* Ag14Sb12O37 [P3]: r2SCAN magnetization M 0.00 Bohr magnetons per atom
* SiTeCl2 [Cmcm]: HSE06 magnetization M 0.00 Bohr magnetons per atom
* Ag3Ge2Si3P6 [I-43m]: r2SCAN magnetization M 0.00 Bohr magnetons per atom
* In2Sc2N [R-3m]: r2SCAN magnetization M 0.00 Bohr magnetons per atom